| crystal | symmetry | method | static permittivity |
|---|---|---|---|
| YTiRuO₆ (yttrium titanium ruthenium oxide) | C2/m | r²SCAN, with HSE06's ε∞ | 31.1 |
| LuSc₃O₆ (lutetium scandium oxide) | Ia3̄ | PBE0 | 15.2 |
| Ba₂Si₅O₁₂ | P2₁3 | r²SCAN0 | 12.1 |
| Sr₂Br₃F₁₃ | P1̄ | PBE0 | 5.7 |